First-principles data

With r²SCAN, from the optical spectrum, we obtain for Ta4NiSi (P4/mcc) (wavelength: 633, thickness: 10) a Drude plasma frequency of 2.56 eV.